Simulation summary

Cu2HgSiS4 (Pmn21), Te substituting for Si, 1 in 4 by MACE-MPA-0 (machine-learned potential) => substitution energy 3.11 eV
Fr2ScTlBr6 (Fm-3m), neutral Sc-on-Br antisite, 30-atom cell by r²SCAN => net spin moment of the cell 4 μB, largest spin moment on one atom 1.090 μB
Sc<sub>2</sub>IrAl (P4/mmm, No. 123), (110) surface, 9.3-Å-thick slab by r²SCAN => density of states within about 0.2 eV of the Fermi level 0.587 states/eV per atom
Fe<sub>4</sub>CoNi<sub>11</sub> (P4/mmm, No. 123), point defect Cu<sub>Fe</sub> (site 3 of 3), dopant: Cu, 12.5% by GGA-PBEsol => density of states within about 0.4 eV of the Fermi level 0.855 states/eV per atom, spin polarisation near the Fermi level -56.58 %, net spin moment of the cell 36.97 μB, largest spin moment on one atom 2.869 μB
RhCu (I41/amd), (100) surface, 11.1 Å film by r²SCAN => work function 5.02 eV
Ba<sub>2</sub>Mg<sub>3</sub>AlGe<sub>4</sub> (P-4m2, No. 115) by r²SCAN => lattice constant a 4.678 Å, lattice constant c 11.04 Å
YScTa<sub>2</sub>O<sub>8</sub> (P2, No. 3) by r²SCAN => formation energy -3.54 eV per atom
BaScAuS<sub>3</sub> (Cmcm, No. 63) by PBE0 => theoretical widest gap near the Fermi level 2.765 eV, theoretical gap between filled and empty levels 2.765 eV
rock salt cadmium(II) sulfide, point defect Ge<sub>Cd</sub>, 1-in-27 replacement by HSE (remark: doubtful: it includes the strain energy of another functional's geometry) => substitution energy 0.76 eV
monoclinic Tl2SeSO4F2 (Pm, no. 6) by EV93 (remark: doubtful) => hole mass (harmonic mean over directions) 2.369 m_e
LuCr<sub>4</sub>Al<sub>8</sub> (I4/mmm, No. 139), neutral point defect Lu<sub>Al</sub> (12-fold site), simulation box of 26 atoms by r²SCAN (remark: doubtful: the cells may be in different spin or electronic states, so their differences needn't come from the stated change) => density of states within about 0.4 eV of the Fermi level 0.521 states/eV per atom, spin polarisation near the Fermi level -0.31 %, net spin moment of the cell 0.115 μB, largest spin moment on one atom 2.629 μB
In<sub>4</sub>Ga<sub>4</sub>Se<sub>5</sub>Te<sub>3</sub> (Pm, No. 6), point defect Sb<sub>Te</sub> (site 3 of 3), 1-in-6 replacement by r2SCAN+D3(BJ) (remark: doubtful: the k-mesh, or the interpolation on it, may be too coarse) => lattice constant a 7.022 Å, lattice constant b 3.957 Å, lattice constant c 16.80 Å, mean distance from the doped site to its 3 nearest neighbours 2.764 Å, change in volume per atom -0.764 %
B1 chromium(III) nitride, point defect Sc<sub>Cr</sub>, 1-in-16 replacement by SevenNet-0 (machine-learned potential) (remark: not the ground state) => substitution energy -2.89 eV
In<sub>2</sub>VO<sub>5</sub> (Cmcm, No. 63), (001) surface, 15.4-Å-thick slab by HSE => electron affinity 4.74 eV
Mg<sub>2</sub>Zn<sub>6</sub>SeS<sub>3</sub>Te<sub>4</sub> (Fmm2, No. 42) by r²SCAN => mean electron effective mass 0.16 electron masses
ordered Ba<sub>0.5</sub>Ca<sub>0.5</sub>S (P6<sub>3</sub>/mmc, No. 194) by HSE => volume 27.4 Å³ per atom
SrVSi<sub>2</sub>O<sub>7</sub> (P2<sub>1</sub>/m, No. 11), point defect Al<sub>V</sub>, 1-in-4 replacement by r²SCAN => lattice constant a 5.275 Å, lattice constant b 6.998 Å, lattice constant c 7.769 Å, mean distance from the doped site to its nearest neighbour 1.712 Å, change in volume per atom -1.260 %
Ta5NbRh2 (P-4m2) by r²SCAN => lattice constant a 5.149 Å, lattice constant c 5.122 Å
manganese disilicide (MnSi<sub>2</sub>), (001) thin film, ~15 Å thick, outermost Si replaced by Sn by HSE (remark: doubtful) => work function 4.72 eV
magnesium orthovanadate (Mg<sub>3</sub>V<sub>2</sub>O<sub>8</sub>) (R-3m, No. 166), (0001) surface, 4.6-Å-thick slab by TASK => ionization potential 3.50 eV
hafnium(IV) silicate (HfSiO<sub>4</sub>) (I4<sub>1</sub>/amd, No. 141), point defect Ag<sub>Hf</sub>, 1-in-6 replacement by r²SCAN => substitution energy 15.30 eV
Ga5Al3Sb8 (Cmm2), Se substituting for Sb (next to 3 Al and 1 Ga), 1 in 16 by LDA (remark: doubtful: it includes the strain energy of another functional's geometry) => substitution energy -0.21 eV
AgSn2TeSe3 (R-3m) by SCAN+rVV10 => density of states within about 0.4 eV of the Fermi level 0.389 states/eV per atom
La<sub>4</sub>BiAs<sub>2</sub>Te (P2/m, No. 10), neutral point defect V<sub>Bi</sub>, simulation box of 32 atoms by r²SCAN => density of states within about 0.4 eV of the Fermi level 0.449 states/eV per atom